Simulation summary

## orthorhombic TaYGd2O7 (space group #63)
hybrid DFT (HSE06) results
theoretical least direct gap: 5.21 eV
theoretical band gap with spin-orbit coupling: 4.93 eV